First-principles data

| Compound | Symmetry | System | Functional | Remark | Result |
|---|---|---|---|---|---|
| beta-Si3N4 | - | complex formed by Mg replacing Si and C replacing Si, lowest-energy configuration for each charge state | DFT-HSE06 | the supercell may bias an open shell's anisotropy; not checked against measurements | slope of defect formation energy vs. (001) biaxial tensile strain, charge state -1, Fermi level at VBM -233 meV/%; strain derivative of the defect formation energy for uniaxial stress along [100] (tensile strain positive), charge state -1, EF at the VBM, minimum over defect orientations -177 meV/%; formation energy change per unit tensile strain under [100] uniaxial stress, highest value over orientations, q = -1, EF at the valence band maximum 59 meV/% |
| zircon-type ZrSiO4 | - | complex formed by N replacing O and La replacing Zr, lowest-energy configuration for each charge state | DD-r²SCAN | the spin is unsure; the supercell may bias an open shell's anisotropy; not checked against measurements | slope of the defect formation energy versus biaxial strain in the (001) plane (tensile positive) for charge state 0 -409 meV/%; minimum ∂E_form/∂ε over orientations, uniaxial tension along [100] with lateral relaxation, charge state 0 -231 meV/%; strain sensitivity of the defect formation energy under [100] uniaxial tensile stress, signed maximum over orientations (q = 0) -158 meV/% |
| α-quartz SiO2 | P3_221 | complex formed by H at an interstitial site and a Si monovacancy, lowest-energy configuration for each charge state | HSEsol | the supercell may bias an open shell's anisotropy; depends on the cell's size; not checked against measurements | slope of defect formation energy vs. (001) biaxial tensile strain, charge state +1, Fermi level at VBM -46 meV/%; strain derivative of the defect formation energy for uniaxial stress along [100] (tensile strain positive), charge state +1, EF at the VBM, minimum over defect orientations -85 meV/%; formation energy change per unit tensile strain under [100] uniaxial stress, highest value over orientations, q = +1, EF at the valence band maximum 29 meV/% |
| monoclinic HfO2 | - | complex formed by H at an interstitial site and Y replacing Hf, lowest-energy configuration for each charge state | DD-r²SCAN | the supercell may bias an open shell's anisotropy; not checked against measurements | slope of defect formation energy vs. (001) biaxial tensile strain, charge state +1, Fermi level at VBM -186 meV/%; rate of change of formation energy with axial tensile strain, stress applied along [100] only, charge +1, electron chemical potential at the valence band maximum -32 meV/% |
| α-Al2O3 | R-3c | complex formed by Ga replacing Al and C replacing O, lowest-energy configuration for each charge state | DFT-HSE06 | the supercell may bias an open shell's anisotropy; not checked against measurements | slope of defect formation energy vs. (001) biaxial tensile strain, charge state -1, Fermi level at VBM -345 meV/%; strain derivative of the defect formation energy for uniaxial stress along [100] (tensile strain positive), charge state -1, EF at the VBM, minimum over defect orientations -142 meV/%; formation energy change per unit tensile strain under [100] uniaxial stress, highest value over orientations, q = -1, EF at the valence band maximum -101 meV/% |
| rutile SnO2 | P4_2/mnm | Au replacing Sn, lowest-energy configuration for each charge state | DFT-r2SCAN | the supercell may bias an open shell's anisotropy; not checked against measurements | slope of the defect formation energy versus biaxial strain in the (001) plane (tensile positive) for charge state 0 50 meV/%; slope of defect formation energy vs. axial tensile strain, uniaxial stress in the [100] direction, q = 0 10 meV/% |
| rhombohedral perovskite LaAlO3 | - | complex formed by H at an interstitial site and Mg replacing Al, lowest-energy configuration for each charge state | DD-r²SCAN | rough, as the host's stress is far from linear; the supercell may bias an open shell's anisotropy; not checked against measurements | slope of defect formation energy vs. (001) biaxial tensile strain, charge state +1, Fermi level at VBM -304 meV/%; strain derivative of the defect formation energy for uniaxial stress along [100] (tensile strain positive), charge state +1, EF at the VBM, minimum over defect orientations -92 meV/%; formation energy change per unit tensile strain under [100] uniaxial stress, highest value over orientations, q = +1, EF at the valence band maximum -35 meV/% |
| beta-Ga2O3 | - | complex formed by an O interstitial and In replacing Ga, lowest-energy configuration for each charge state | DD-r²SCAN | the pair may not be bound; the supercell may bias an open shell's anisotropy; not checked against measurements | slope of defect formation energy vs. (001) biaxial tensile strain, charge state +1, Fermi level at VBM -259 meV/%; rate of change of formation energy with axial tensile strain, stress applied along [100] only, charge +1, electron chemical potential at the valence band maximum -43 meV/% |
| ordered Hf0.5Zr0.5O2 | Pc | complex formed by Ti replacing Hf and Al replacing Zr, alloy with ordered site occupancies, energetically preferred defect structure taken separately for each charge | DFT-HSE06 | the pair may not be bound; the supercell may bias an open shell's anisotropy; not checked against measurements | slope of defect formation energy vs. (001) biaxial tensile strain, charge state -3, Fermi level at VBM -16 meV/%; rate of change of formation energy with axial tensile strain, stress applied along [100] only, charge -3, electron chemical potential at the valence band maximum 5 meV/% |
| monoclinic ZrO2 | - | Mo replacing Zr, lowest-energy configuration for each charge state | DFT-HSE06 | the supercell may bias an open shell's anisotropy; not checked against measurements | slope of defect formation energy vs. (001) biaxial tensile strain, charge state +1, Fermi level at VBM 137 meV/%; rate of change of formation energy with axial tensile strain, stress applied along [100] only, charge +1, electron chemical potential at the valence band maximum 65 meV/% |
| sinoite (Si2N2O) | - | complex formed by C replacing N and B replacing Si, lowest-energy configuration for each charge state | DFT-r2SCAN | the supercell may bias an open shell's anisotropy; not checked against measurements | slope of defect formation energy vs. (001) biaxial tensile strain, charge state -1, Fermi level at VBM 38 meV/%; rate of change of formation energy with axial tensile strain, stress applied along [100] only, charge -1, electron chemical potential at the valence band maximum 16 meV/% |